Ba₂ZnAs₂ (Ibam), Ba/Zn site exchange, charge: 0; r2SCAN+rVV10 (remark: ends as another defect, in which an exchanged atom lies far from the site that it was given); antisite pair formation energy (nearby sites) 3.48 eV
MoAs2O7 (P21/c); hybrid DFT (HSE06); computed monolayer energy gap 4.22 eV
HfSiO4 (I41/amd), Ti on Hf's site next to Y on Hf's site; PBE0; E_bind (positive means attraction) for (Ti_Hf–Y_Hf)• formed from Ti_Hf• + Y_Hf× 0.53 eV; E_bind (positive means attraction) for (Ti_Hf–Y_Hf)× formed from Ti_Hf× + Y_Hf× 0.20 eV; E_bind (positive means attraction) for (Ti_Hf–Y_Hf)′ formed from Ti_Hf× + Y_Hf′ 0.02 eV; E_bind (positive means attraction) for (Ti_Hf–Y_Hf)′′ formed from Ti_Hf′ + Y_Hf′ -0.32 eV; E_bind (positive means attraction) for (Ti_Hf–Y_Hf)′′′ formed from Ti_Hf′′ + Y_Hf′ -0.65 eV
BaCaFe₄O₈ (P-31m), (10-10) surface, outermost layer Fe₂O₃, subsurface Fe₂O₃, from the bulk band edges; r2SCAN+U; electron affinity χ 3.83 eV
Ge₃SeS₂ (P2₁/m), V_S, reduced coordinates (0.73, 0.25, 0.95), position 2e; hybrid DFT (HSE06) (remark: further charges may be stable); transition level (2+/0) above E_v 0.42 eV; transition level (2+/0) below E_c 0.47 eV; transition level (0/2-) above E_v 0.61 eV; transition level (0/2-) below E_c 0.29 eV
AlB2-type ytterbium diboride, (0001) surface, outermost layer Yb, subsurface 2 B; DFT (r2SCAN); E_vac − E_F 3.81 eV
BeB2C2 (Pmmn), (011) surface, ending in 2 C over Be; DFT (r2SCAN); energy of occupied surface states above the valence band maximum 0.29 eV; isotropic part of the surface stress tensor (positive for tension) 1.7 N/m
K₄GeSe₄ (P-43n), Se_Ge, Wyckoff position 2a (0, 0, 0); r2SCAN+rVV10 with HSE06 band edges; emission FWHM at 300 K for hole capture in charge state -1 0.54 eV
MnFe₂Ge₂ (Pmma), (101) surface, outermost layer half a plane of Ge, subsurface MnFe and, on the other side, outermost layer half a plane of Ge, subsurface Ge and Fe; DFT (r2SCAN); mean surface energy γ 1.51 J m⁻²; mean direction-averaged surface stress (tensile positive) 0.8 N/m
Li₈N₂Se (I4₁md), Si_N; hybrid DFT (HSE06) (remark: further charges may be stable); transition level (3+/0) above E_v 1.47 eV; transition level (3+/0) below E_c 1.54 eV; acceptor level (0/-) above E_v 2.10 eV; acceptor level (0/-) below E_c 0.90 eV
TiO2-II (Pbcn), Si on Ti's site; r2SCAN with HSE06 band edges; PL band width W(300 K) for electron capture by the +1 state 0.64 eV
Ca₂MgCrN₄ (Pmn2₁), (010) surface, outermost layer Ca₂N₂, subsurface MgCr; DFT (r2SCAN); computed surface band gap 1.62 eV
GaO (gallium monoxide) (P4₁2₁2), (100) surface, outermost layer GaO, subsurface Ga; DFT (r2SCAN); change in distance of the outermost O atoms from the slab midplane on relaxation -0.31 Å; change in distance of the outermost Ga atoms from the slab midplane on relaxation -0.93 Å
BeCdGe2P4 (I-4), Mn on Ge's site, site 2d at 0 0.5 0.75; r2SCAN with HSE06 band edges; unpaired electron count at charge +1 2; unpaired electron count at charge 0 3; unpaired electron count at charge -1 4; unpaired electron count at charge -2 5
YP₅ (yttrium pentaphosphide) (P2₁/m), (10-1) surface, outermost layer 2 P, subsurface YP₂, from the bulk band edges; DFT (r2SCAN); electron affinity χ 5.30 eV
LaCrOS₂ (Pnma), (100) surface, outermost layer S, subsurface Cr, from the bulk band edges; hybrid DFT (HSE06); VBM depth below vacuum 5.76 eV